Crystal, Case, Method, Remark, Barrier height referenced to the adsorbed state [eV]
clean Si(001)-(2×1) with a subsurface P atom under the reaction site, "reaction AsH3(g) → AsH2* + H* (dissociative adsorption) at the two atoms of one dimer (bare Si and bare Si), in-plane supercell area 2.36 nm²", HSE06-D3(BJ)//r²SCAN+rVV10, r2SCAN+rVV10 missed its lab check on barriers; a lower path may exist; its electronic state is in doubt; the adsorbed state is at another site, 0.58